| Formula | Space group | Case | Theory | Remark | Result |
|---|---|---|---|---|---|
| Ge(100)-(2×1) with 0.5 ML OH and 0.5 ML H (one of each on every dimer, OH all on one side of the row) | - | band of the Ge-H stretch of GeH bonded to three Ge (one mode per cell) at the reacting site after the step O-H* + Hf(NMe2)4 → O-Hf(NMe2)3* + HNMe2, 1.3 nm² supercell | rev-vdW-DF2 | the product may have lower forms | mean length of the stretching bonds 1.551 Å |
| interstitial O near the interface of amorphous Al2O3 on amorphous InGa3Zn2O8 | - | 1.6 Å into the amorphous InGa3Zn2O8 from interface 2, bonded to 1 O at charge +2, bonded to 2 Ga + 1 Zn at charge -2 | HSE06 | one site in one model; includes a wider rearrangement of the stack; this method missed its lab check | transition level above valence band of amorphous InGa3Zn2O8 (0/-2) 1.78 eV; transition level below conduction band of amorphous InGa3Zn2O8 (0/-2) 1.08 eV; transition level above valence band of amorphous Al2O3 (0/-2) 1.40 eV; transition level below conduction band of amorphous Al2O3 (0/-2) 4.04 eV |
| Pt + Pt system (two neutral atoms in free space) | - | ΔE = E_pair − ΣE_atom, lowest electronic state identified | scalar-relativistic CCSD(T) | not checked against measurements; lacks spin-orbit coupling, which matters here | interaction energy (1.2 Å apart) 127.9 eV; interaction energy (1.3 Å apart) 81.14 eV; interaction energy (1.4 Å apart) 49.95 eV; interaction energy (1.5 Å apart) 30.06 eV; interaction energy (1.6 Å apart) 17.39 eV; interaction energy (1.8 Å apart) 4.062 eV |
| helium–scandium neutral-atom pair in isolation | - | ΔE = E_pair − ΣE_atom, lowest electronic state identified | scalar-relativistic LDA | not checked against measurements | interaction energy (0.05 Å apart) 8560.3 eV; interaction energy (0.07 Å apart) 5456.0 eV; interaction energy (0.1 Å apart) 3250.1 eV; interaction energy (0.125 Å apart) 2300.5 eV; interaction energy (0.15 Å apart) 1715.1 eV; interaction energy (0.2 Å apart) 1054.5 eV |
| Σ49 (853)[-111] symmetric tilt grain boundary in bcc Mo | - | - | r²SCAN + Landauer transport | this method missed its lab check; may not be converged | specific resistance 0.832 fΩ m²; mean electron reflection probability 49.8 %; Landauer conductance per area 0.5988 ×10¹⁵ S/m² |
| aqueous Si-O scission with H2F3⁻ as the etching species (Si(OSiH3)2(OH)-OSiH3 cluster for SiO2) | - | plus 3 explicit H2O, etchant conc. 1 M, proceeding associatively | ωB97M-V/C-PCM//B3LYP-D4 | this method missed its lab check | Gibbs energy barrier at 25 °C (largest rise from the reactants or any minimum reached first) 53.2 kJ/mol; log10 of the Eyring rate per bond in s⁻¹ (25 °C, 1 mol/L of etchant) 3.5 |
| Ge DB backed by three Ge atoms near the Ge(001)/HfO2 interface | - | 0.7 Å into the Ge from interface 2, the lower (001) face of Ge against HfO2, total charge 0, reaction: Ge• + H2 → Ge-H + H | HSE06 | one path at one site in one model; the released atom ends up bonded, not free; an end point may not be fully relaxed; may include a change elsewhere in the stack; not checked against measurements | energy of the final state relative to the neutral dangling bond alone and H2 in the gas 0.66 eV; reaction energy from separated reactants to separated products 1.42 eV |
| 3C-SiC | F-43m | Nb on C's site, charge +1, Nb relaxed off the site, no free-carrier scattering | r²SCAN + T-matrix and Boltzmann transport | this method missed its lab check on dopants that give free carriers; the defect's scattering is probably a little low; may not be converged in the phonon mesh | threshold defect concentration (lowering the lattice thermal conductivity at 300 K by 10%) 1.3e+18 cm⁻³; threshold defect concentration (lowering the lattice thermal conductivity at 300 K by 50%) 3.1e+19 cm⁻³ |
| H interstitial near the m-HfO2(001)/a-SiO2 interface | - | 0.6 Å into the monoclinic HfO2 from interface 2, bonded to 1 O at charge +2, bonded to 1 Hf + 1 Si at charge -1 | r2SCAN | one site in one model; its depth differs with its charge; the same calculation in HSE06 missed its lab check | transition level above valence band of monoclinic HfO2 (+1/-1) 3.30 eV |
| methylated amorphous SiO2 with 2.8 Si-CH3/nm² and 1.4 OH/nm² (model of SiOCH) | - | 1-hexyne adsorbed, 1.45 nm² surface unit cell | transition-state theory on rev-vdW-DF2//r²SCAN+rVV10 | not checked against measurements; one patch of a glass that a learned potential made; the slab may have a lower form | Arrhenius activation energy of molecular desorption (250 °C) 0.62 eV; log10 of the rate constant of molecular desorption in s⁻¹ (150 °C) 9.7; log10 of the rate constant of molecular desorption in s⁻¹ (250 °C) 11.2; log10 of the rate constant of molecular desorption in s⁻¹ (350 °C) 12.1; log10 of the rate constant of molecular desorption in s⁻¹ (450 °C) 12.8 |
| Si40C44H60 model of a-SiC:H at 42 at% H | - | reaction Si-Si + HCl → Si-Cl + H-Si of one molecule with one Si-Si bond, single reaction site chosen for low E_TS, 2.4 Å bond, first shell of attacked Si: 3 C and 1 Si, of leaving Si: 3 C and 1 Si, θ at the leaving atom = 96°, 101° and 118° relative to the bond | r²SCAN on r²SCAN+rVV10 geometries | not checked against measurements; the glass is a bond-switching model | energy of the molecule beside the bond before it reacts (relative to the free gas and the empty glass) -0.03 eV |
| EI fragmentation NbI + e⁻ → I⁺ + Nb + 2e⁻ in the gas phase | - | - | ωB97M-V//ωB97X-D3(BJ) | not checked against measurements; includes a large, rough spin-orbit shift | thermochemical threshold energy at 0 K 13.42 eV |